Simulation summary

## Li2CaSiO4 (space group I-42m)
DFT (PBE) results
density: 2.86 g/cm³
energy above competing phases: -6 meV/atom
cohesive energy: 5.45 eV/atom

## cubic LaRu₄Bi₁₂ (space group Im3̄, no. 204)
DFT (r2SCAN) results
density: 11.03 g/cm³
energy above competing phases: 58 meV/atom
cohesive energy: 3.42 eV/atom
states at Fermi level: 0.58 per eV per atom

## rhombohedral Co₃GaSnS₂ (space group R3̄m, no. 166)
DFT (PBE) results
density: 6.81 g/cm³
energy above competing phases: 28 meV/atom

## tetragonal ThUCl₈ (space group I4̄, no. 82)
r2SCAN+U results
density: 4.68 g/cm³
energy above competing phases: 7 meV/atom

## SrAu2SnS4 (space group I222)
vdW-DF-cx results
density: 6.17 g/cm³
energy above competing phases: 68 meV/atom

## Tl2CuCrBr6 (space group Fm-3m)
r2SCAN+U results
density: 6.07 g/cm³
energy above competing phases: 43 meV/atom

## tetragonal V₂Se (space group P4/nmm, no. 129)
DFT (r2SCAN) results
density: 6.10 g/cm³
energy above competing phases: 177 meV/atom
cohesive energy: 4.49 eV/atom
states at Fermi level: 0.52 per eV per atom

## PaMnSi2 (space group C2/m)
DFT (r2SCAN) results
density: 8.39 g/cm³
energy above competing phases: 55 meV/atom
cohesive energy: 5.22 eV/atom

## hexagonal Sc₂PtC (space group P6₃/mmc, no. 194)
DFT (r2SCAN) results
density: 7.76 g/cm³
energy above competing phases: 127 meV/atom
cohesive energy: 6.16 eV/atom

## tetragonal Rb₂VF₆ (space group I4/mmm, no. 139)
r2SCAN+U results
density: 3.60 g/cm³
energy above competing phases: 12 meV/atom

## orthorhombic TaIr₂ (space group Cmcm, no. 63)
DFT (r2SCAN) results
density: 20.41 g/cm³
cohesive energy: 7.94 eV/atom
states at Fermi level: 0.54 per eV per atom

## melilite Sr₂CoGe₂O₇
r2SCAN+U results
density: 4.58 g/cm³
energy above competing phases: -13 meV/atom

## trigonal Mg₂Ni₃Sn (space group P3̄m1, no. 164)
DFT (r2SCAN) results
density: 6.75 g/cm³
energy above competing phases: 18 meV/atom
cohesive energy: 3.63 eV/atom
states at Fermi level: 0.51 per eV per atom

## rhombohedral YBiPo₂Se (space group R3m, no. 160)
optB86b-vdW results
density: 7.85 g/cm³

## monoclinic sodium ferrate(V) (space group C2/m, no. 12)
r2SCAN+U results
density: 3.64 g/cm³
states at Fermi level: 0.258 per eV per atom

## RuB2 (space group Pmmn)
DFT (r2SCAN) results
density: 7.58 g/cm³
energy above competing phases: -14 meV/atom
cohesive energy: 6.54 eV/atom
states at Fermi level: 0.18 per eV per atom
experiment: density 7.567 g/cm³ (X-ray)

## tetragonal cesium hexachlorotantalate (space group P4/nmm, no. 129)
r2SCAN+rVV10 results
density: 3.46 g/cm³
energy above competing phases: 29 meV/atom
cohesive energy: 4.02 eV/atom

## orthorhombic yttrium metaborate (space group Ibam, no. 72)
DFT (PBE) results
density: 3.60 g/cm³
energy above competing phases: 1 meV/atom
cohesive energy: 6.91 eV/atom

## Tl4TbTe5 (space group R-3m)
r2SCAN+rVV10 results
density: 8.00 g/cm³
energy above competing phases: 68 meV/atom
states at Fermi level: 0.38 per eV per atom

## cubic TmPdH₃ (space group Pm3̄m, no. 221)
DFT (r2SCAN) results
density: 9.48 g/cm³
states at Fermi level: 0.161 per eV per atom

## monoclinic KFeSe₂ (space group C2/c, no. 15)
DFT (PBE) results
density: 3.73 g/cm³
energy above competing phases: -43 meV/atom
cohesive energy: 3.50 eV/atom

## Fe2Se3 (space group C2/m)
DFT (r2SCAN) results
density: 4.45 g/cm³
cohesive energy: 3.70 eV/atom

## orthorhombic Rb₂Mn₃S₄ (space group Ibam, no. 72)
DFT (r2SCAN) results
density: 3.47 g/cm³
energy above competing phases: -75 meV/atom
cohesive energy: 3.87 eV/atom
experiment: density 3.37 g/cm³ (orthorhombic, Cs2Mn3S4 type, single crystal, pycnometry)

## monoclinic RbTl₄Cl₅ (space group C2/m, no. 12)
r2SCAN+rVV10 results
density: 5.29 g/cm³
energy above competing phases: 70 meV/atom
cohesive energy: 3.04 eV/atom